Calculated properties

Crystal; Symmetry; Functional; Hill shear modulus [GPa]; Young's modulus (Voigt–Reuss–Hill average) [GPa]; Single-crystal elastic constant C11 [GPa]; Single-crystal elastic constant C12 [GPa]; Single-crystal elastic constant C44 [GPa]; ν_H
MgSe; I-43m; HSE06 hybrid DFT; 8.83; 24.51; 40.25; 34.27; 17.53; 0.387